Simulation summary

When monoclinic HgPdTl<sub>2</sub>Cl<sub>6</sub> (space group C2/m) is calculated with PET-MAD-S 1.6 (machine-learned potential), the ΔH<sub>f</sub> is -0.94 eV/atom.